Simulation summary

1. aqueous oxidation of the Si-B bond of SiH2(OH)-BH3⁻ (a cluster model of boron-doped silicon) by HO2⁻, single-step oxidation in 1 M etchant, 3 extra water molecules treated explicitly: ωB97M-V/C-PCM//B3LYP-D4 (remark: this method missed its lab check; continuum solvation is poor at so high a charge) overall free-energy barrier ΔG‡ (25 °C, largest climb from the reactants or any earlier minimum) 87.2 kJ/mol, per-bond log10 TST rate (rate in s⁻¹) for 1 M etchant at T = 25 °C -2.5
2. monoclinic As2Se3 (P2_1/c, No. 14), Na_i defect: DD-RSH-CAM (remark: this charge state isn't settled) distance between Na and its nearest neighbor As in the -1 charge state 2.76 Å
3. Ta(NH)Cl3 adsorbed on the N-terminated (10-11) surface of ε-TaN: rev-vdW-DF2 (remark: some starts fell apart, so it may be short-lived) d(Ta_ads–N_surf), shortest 2.23 Å, nearest-neighbour distance from adsorbate Ta to surface Ta 2.89 Å, d(Cl_ads–Ta_surf), shortest 2.47 Å, d(N_ads–Ta_surf), shortest 2.12 Å, longest Ta-Cl bond length in the adsorbate 2.48 Å, Ta–N bond length in the adsorbate 2.06 Å
4. gaseous WOCl4(NCMe), name: (acetonitrile)tetrachlorooxotungsten: binary-encounter-Bethe (BEB) theory on Hartree-Fock orbitals with an ωB97M-V threshold (remark: not checked against measurements; Hartree-Fock's electronic state may differ from DFT's) electron-impact TICS at 100 eV 22.2 Å², electron-impact TICS at 200 eV 17.8 Å², electron-impact TICS at 500 eV 10.5 Å², electron-impact TICS at 1000 eV 6.38 Å²
5. Sn-doped rutile TiO2 (1 Sn replacing Ti in 8 formula units), (110) film at +2% biaxial strain, space group Cm, the ideal rutile cell's axes a ≤ b: DFT (LDA) (remark: not checked against measurements; the cell is polar, so this may be a frozen ferroelectric's response; undoped rutile TiO2 comes out much too soft; includes local shifts around the defects) ionic polarisation (point-charge model, formal valences) 7.7 μC/cm2
6. Cu atom dissolved interstitially in amorphous La2O3, in charge state +2, E_F = (E_VBM + E_CBM)/2, averaged over the most favourable site per cell: DD-PBE0 on r2SCAN geometries (remark: not checked against measurements; a learned potential made the glass; the glass settled further in some cells) E_sol vs. isolated Cu atom -1.94 eV
7. wurtzite AlN(0001) film sandwiched between two Ni(111) electrodes under short-circuit boundary conditions, 8 cation layers thick, fcc Ni strained to match the film, abrupt interfaces, single domain: RPBE on r2SCAN+rVV10 geometries (remark: the same calculation in r2SCAN+rVV10 missed its lab check; includes any change in the interface's bonding) change in electron Schottky barrier height on polarization reversal (P away from minus toward the electrode) -0.25 eV
8. the reaction H2* → 2 H* on Ir(111) precovered with 16.5 Si per nm², 1.03 nm² cell: rev-vdW-DF2 (remark: the layer has a lower arrangement that the search missed; the layer is metastable) length of the breaking H-H bond at the TS 1.02 Å, ν‡ (magnitude of the imaginary frequency, fixed slab) 1139 1/cm, Q_ads^TS (Bader, net) -0.31 e, ZPE correction to the forward barrier -0.04 eV
9. initially unpassivated molybdenum (100) surface with fluorine adsorbed to an areal density of 30.3 atoms/nm², reaction F(g) → F(surface), simulation cell with a 0.79 nm² cross-section parallel to the surface: rev-vdW-DF2//r2SCAN+rVV10 (remark: r2SCAN+rVV10 missed its lab check; a rebuilt layer, which a real surface needn't reach; its electronic state is in doubt; r2SCAN+rVV10's magnetism here may be an artefact) average reaction energy from zero to this coverage -4.65 eV
10. β-Si3N4(0001) with 6.0 NH2 and 6.0 NH per nm², Cl atom (in Cl4H5HfN3Ta; bonded to Ta; Cl-Ta 2.40 Å) of the adsorbed product of the step Hf-N-H* + TaCl5 → Hf-N-TaCl4* + HCl (earlier: HfCl4 binds at N-H and loses Cl as HCl, then NH3 replaces the grafted group's Cl with NH2, releasing HCl (three times)), coverage 0.67 per nm²: r2SCAN ΔSCF on r2SCAN+rVV10 geometries (remark: not checked against measurements; the product may have lower forms) Cl 2p3/2 XPS chemical shift from gas-phase TaCl5 (reference averaged over its chemically distinct Cl atoms bonded to Ta) -4.72 eV, initial-state part of the Cl 2p3/2 shift (relative to Cl bonded to Ta in gaseous TaCl5, the mean over its unlike such atoms) -3.87 eV, final-state (screening) part of the Cl 2p3/2 shift (relative to Cl bonded to Ta in gaseous TaCl5, the mean over its unlike such atoms) -0.85 eV
11. NiAl (Pm-3m, No. 221), isolated 1.21 nm thick (110) slab, 6 atomic layers thick, top surface covered by an ordered oxygen overlayer at 8.6 atoms nm⁻²: PBEsol on rescaled r2SCAN geometries N(E_F) per atom of the conductor 0.373 states/(eV atom)
12. amorphous SiOₓ with x = 1.5 (modelled as Si44O66), reaction Si-O + HF → Si-F + H-O of one molecule with one Si-O bond, at one 1.65 Å bond picked for a low transition state, with the attacked Si bonded to 3 O and 1 Si, and the leaving O to 2 Si at an angle of 136° to the bond: rev-vdW-DF2 on r2SCAN+rVV10 geometries (remark: the same calculation in r2SCAN+rVV10 missed its lab check on reaction energies; the glass is a bond-switching model) energy of reaction from the separated gas molecule and glass, negative when energetically favored -0.18 eV